Calculated properties

diamond-cubic germanium / r2SCAN+rVV10 / B_0 74 GPa; vs experiment: bulk modulus 77.2 GPa (diamond, 298 K)
Li₂NiAl₂O₅ (Cm) / r2SCAN meta-GGA / B_0 178 GPa
MgPtCuIn (F4̄3m) / r2SCAN meta-GGA / B_0 123 GPa
Y2ZnSb4 (I-4m2), no spin / r2SCAN meta-GGA / B_0 63 GPa
KTaSe3 (C2/m), no spin / r2SCAN+rVV10 / B_0 32 GPa
LiLaGe (P-62m) / r2SCAN meta-GGA / B_0 53 GPa
LuNiPb (P6̄2m) / r2SCAN meta-GGA / B_0 98 GPa
Mg₃BN₃ (magnesium boron nitride) (P6₃/mmc) / r2SCAN meta-GGA / B_0 108 GPa
GeSi2N4 (Fd-3m) / GGA-PBE / B_0 262 GPa
Re2Co2BeSi (Cmcm) / r2SCAN meta-GGA / B_0 317 GPa
Mg₃TeO₆ (magnesium orthotellurate) (R3̄) / r2SCAN+rVV10 / B_0 141 GPa
LiGd₂MgAl₂ (C2/m) / r2SCAN meta-GGA / B_0 53 GPa
LiSrSb (Pnma) / r2SCAN meta-GGA / B_0 36 GPa
Ti2C (Fd-3m) / GGA-PBE / B_0 140 GPa
SrFe₂O₄ (P2₁/c) / r2SCAN+U / B_0 82 GPa
YHf₄Ga₄As (Pmmn) / r2SCAN meta-GGA / B_0 117 GPa
Pt₃Ge (P4/mbm) / r2SCAN meta-GGA / B_0 224 GPa
Li₃Y₅W₂B₂₀ (Cmmm) / r2SCAN meta-GGA / B_0 172 GPa
KNi5BeAs2 (P4/mmm) / r2SCAN meta-GGA / B_0 70 GPa
CsHg4P3 (P4/mmm) / r2SCAN+rVV10 / B_0 35 GPa
Hf₃Ni₄Si₄ (Immm) / r2SCAN meta-GGA / B_0 189 GPa
LiPF₆ (lithium hexafluorophosphate) (R3̄) / r2SCAN meta-GGA / B_0 24 GPa
EuMg (Cmcm) / GGA-PBE / B_0 21 GPa
V₅N₄ (I4/m) / r2SCAN meta-GGA / B_0 224 GPa
WOsB (Ima2) / r2SCAN meta-GGA / B_0 377 GPa
HoIr₃B (Pm3̄m) / GGA-PBE / B_0 224 GPa
Ta₃BAs₂ (P6₃/mmc) / GGA-PBE / B_0 192 GPa
AuSiAsTe (I212121) / r2SCAN+rVV10 / B_0 68 GPa
CsTiNbO₅ (C2/m) / r2SCAN meta-GGA / B_0 75 GPa
EuRh2As2 (I4/mmm) / r2SCAN meta-GGA / B_0 85 GPa
ZrBe₂H₂ (P3̄m1) / GGA-PBE / B_0 131 GPa
NaGa2 (Imma) / r2SCAN meta-GGA / B_0 41 GPa